First-principles data

According to PBEsol with a finer k-mesh on r²SCAN+rVV10 geometries, the TiN/o-HfO$_2$/TiN stack in short circuit ((001)-oriented Pca2_1 film, Ti-terminated (111) electrodes) (8 cation planes thick, rock-salt TiN strained to fit the film, abrupt single-domain model, polarization counted from cubic fluorite, with 1/2 F added for each outermost cation at its top interface) (remark: not checked against measurements) has an energy of the up-polarized state relative to the down-polarized state of -0.21 J m-2.